Simulation summary

We ran r²SCAN on interstitial C in LiPd6Pb in P63/mmc and found that its binding energy for single-C insertion is -0.71 eV, its relaxation volume of one C interstitial is 9.5 Å^3 and its change in total magnetic moment of the cell on adding one C atom is 0.00 Bohr magnetons. We ran r²SCAN on the point defect C(i) in TbNi4In in F-43m, cubic (remark: in a cell of 24 atoms) and found that its binding energy for single-C insertion is -0.87 eV and its relaxation volume of one C interstitial is 13.8 Å^3. We ran r²SCAN on interstitial C in MgZrNi4 in F-43m and found that its binding energy for single-C insertion is -1.87 eV, its relaxation volume of one C interstitial is 11.4 Å^3 and its change in total magnetic moment of the cell on adding one C atom is 0.00 Bohr magnetons. When interstitial C in BaPt4 in R-3m is calculated with r²SCAN, the binding energy for single-C insertion is -0.87 eV, the relaxation volume of one C interstitial is 18.9 Å^3 and the change in total magnetic moment of the cell on adding one C atom is 0.00 Bohr magnetons. When interstitial C in Ni4GeAs in Pmn21 is calculated with r²SCAN, the binding energy for single-C insertion is -2.45 eV, the relaxation volume of one C interstitial is 9.9 Å^3 and the change in total magnetic moment of the cell on adding one C atom is 0.00 Bohr magnetons. We ran LDA on C in an interstitial position in zirconium nickel antimonide ZrNi$_{4}$Sb$_{2}$ in P4$_{2}$/mnm and found that its binding energy for single-C insertion is -1.68 eV, its relaxation volume of one C interstitial is 9.0 Å^3 and its change in total magnetic moment of the cell on adding one C atom is 0.00 Bohr magnetons. We ran r²SCAN on C in an interstitial position in intermetallic Mg$_{4}$Ni$_{3}$Pt$_{9}$ in Pm$\bar{3}$m and found that its binding energy for single-C insertion is 1.29 eV, its relaxation volume of one C interstitial is 2.5 Å^3 and its change in total magnetic moment of the cell on adding one C atom is -3.14 Bohr magnetons. We ran LDA on C in an interstitial position in zirconium nickel arsenide ZrNi$_{4}$As$_{2}$ in P4$_{2}$/mnm and found that its binding energy for single-C insertion is -2.38 eV, its relaxation volume of one C interstitial is 9.1 Å^3 and its change in total magnetic moment of the cell on adding one C atom is 0.00 Bohr magnetons.